DFT results

| Crystal | Symmetry | System | experiment | Functional | Remark | Result |
|---|---|---|---|---|---|---|
| Sr2Pt3AlGe4 | P-4m2 | - | - | r²SCAN | - | volume per atom 20 Å^3/atom |
| Cs2Pb2USe6 | C2/m, #12 | - | - | r2SCAN+rVV10 | - | ΔE_f -1.1 eV atom⁻¹ |
| Ba2CrSe4 | Pnma, #62 | - | - | r2SCAN+rVV10 | - | site-resolved magnetic moment (Cr) 1.96 Bohr magnetons |
| Y2ZnPtO6 | P21/c, #14 | - | - | r²SCAN | - | elastic stiffness C44 86.1 GPa; elastic stiffness C55 53.7 GPa; elastic stiffness C66 71.1 GPa; elastic stiffness C15 -5.9 GPa; elastic stiffness C25 -5.9 GPa; elastic stiffness C35 14.7 GPa |
| Sr2Ca6Mn7TiO24 | P1, #1 | - | - | r2SCAN+U | - | CBM effective mass 0.63 m_e |
| Rb2AgRhBr6 | P-3m1 | - | - | r2SCAN+rVV10 | - | ΔE_f -1.1 eV atom⁻¹ |
| La8GaGe5 | I-4, #82 | - | - | r²SCAN | - | partial DOS of La 5d states at E_F per eV and La atom 0.45; partial DOS of La 4f states at E_F per eV and La atom 0.065; partial DOS of Ga 4s states at E_F per eV and Ga atom 0.009; partial DOS of Ga 4p states at E_F per eV and Ga atom 1.61; partial DOS of Ge 4s states at E_F per eV and Ge atom 0.011; partial DOS of Ge 4p states at E_F per eV and Ge atom 0.31 |
| Sr4Ni3Bi8 | P-4m2, #115 | - | - | r2SCAN+rVV10 | - | volume per atom 29 Å^3/atom |
| C20H16Cl4 | P-1, #2 | - | - | r2SCAN+rVV10 | - | energy separation between the two highest valence bands 0.00 eV |
| Zr2VMn3 | P63/mmc | - | - | r²SCAN | - | ε″ (interband, 3 eV) 16; ε″ (interband, 5 eV) 9.6 |
| TlPm(SeO3)2 | C2/c, #15 | - | - | r2SCAN shifted to the HSE06 gap | 4f levels left out | direct absorption onset at α = 1 μm⁻¹ 4.86 eV; theoretical absorption threshold measured from the band-gap energy 0.05 eV; direct absorption onset at α = 10 μm⁻¹ 5.24 eV; 589 nm absorption coefficient due to k-conserving transitions 0.00 per μm; ideal solar cell efficiency for a 0.5 μm thick absorber with direct absorption only 0.0 % |
| C7H4AgNO2S2 | P21/c, #14 | - | - | r2SCAN+rVV10 | - | B_0 18 GPa |
| Ba8RhAs3Cl4 | R-3m, #166 | - | - | r2SCAN+rVV10 shifted to the HSE06 gap | - | theoretical absorption threshold measured from the band-gap energy 0.17 eV; direct absorption onset at α = 10 μm⁻¹ 2.13 eV; 589 nm absorption coefficient due to k-conserving transitions 6.6 per μm; ideal solar cell efficiency for a 0.5 μm thick absorber with direct absorption only 20.6 % |
| Ag7O8(NO3) | Fmm2, #42 | - | - | r²SCAN | - | reflectance at 450 nm 42 %; reflectance at 550 nm 42 %; reflectance at 633 nm 33 %; reflectance at 650 nm 30 % |
| Ca3O2(AsO4) | Cmc21, #36 | - | - | r²SCAN | - | average Bader volume of Ca 12.1 Å3; average Bader volume of As 8.0 Å3; average Bader volume of O 16.2 Å3 |
| Dy3Ru4Si12 | Cmce, #64 | - | - | r²SCAN | - | per-atom electron population of the occupied Dy(5d) states 2.2; occupied Dy 5d band center relative to the Fermi level -3.75 eV; per-atom electron population of the occupied Ru(4d) states 7.6; occupied Ru 4d band center relative to the Fermi level -3.30 eV; per-atom electron population of the occupied Si(3p) states 2.7; occupied Si 3p band center relative to the Fermi level -4.61 eV |
| Ba12Sb5P2 | C2/m, #12 | - | - | r2SCAN+rVV10 | - | V_zz(P) 1.48 ×10²¹ V/m²; η of the EFG at P 0.61 |
| ordered Mg0.5Zn0.5Ag | Imm2, #44 | - | - | r²SCAN | - | shortest Ag–Zn bond length 2.79 Å; shortest Mg–Ag bond length 2.79 Å |
| U2Co21B6 | Fm-3m, #225 | - | - | r²SCAN | - | bare conduction-electron plasma energy E_p 2.20 eV; position of the lowest plasmon resonance 12.18 eV; −ε_1/ε_2 at 633 nm 0.09; solar absorptance at zero transmittance 38 %; VLT (10 nm film) 19 %; ⟨ε_2^inter⟩ (800–2500 nm) 53 |
| Zr6InC | R-3, #148 | - | - | r²SCAN | - | net spin moment 0.1 μ_B/atom |
| La5InS4 | I4/m | - | - | r2SCAN+rVV10 | - | per-atom electron population of the occupied La(5d) states 2.1; per-atom electron population of the occupied La(4f) states 0.2; occupied La 4f band center relative to the Fermi level -2.31 eV; per-atom electron population of the occupied In(5s) states 1.1; occupied In 5s band center relative to the Fermi level -5.16 eV; per-atom electron population of the occupied In(5p) states 2.1 |
| Mg2SnS4 | P4122, #91 | - | Mg2SnS4 (orthorhombic, Pnma): band gap 2.05 eV (approximate) | r²SCAN | - | theoretical direct gap E_g,dir with spin-orbit coupling included 1.96 eV |
| PbEu3I8 | P3m1, #156 | 151Eu nuclear gamma resonance (NGR) spectrum | - | r2SCAN+rVV10 | - | mean isomer shift δ with respect to EuF3 -13.2 mm/s |
| Li3Mn2USe6 | C2/m, #12 | - | - | r²SCAN | - | density of states effective mass for electrons 2.7 m_e; effective density of states for electrons at T = 300 K 1.1e+20 cm^-3; separation between the lowest conduction band and the next one of the same spin 0.15 eV; exchange splitting between the conduction band minima of the two spin channels 0.64 eV; hole effective mass 0.70 m_e; density-of-states mass m_d* for holes 1.1 m_e |